1. Ga1 Lu1 Ni1 (space group P-6m2), with the lattice vectors of LaNiGa: AM05 N(E) within ~0.2 eV of E$_F$ 0.793 states/eV per atom, average v$_F$ 5.050 10⁵ m/s, maximum spin magnetic moment on a single atom 0.000 Bohr magnetons
2. Mg2 O7 Sr1 Ti2 (space group Imm2): DD-r²SCANH+SOC calculated lowest direct bandgap 5.322 eV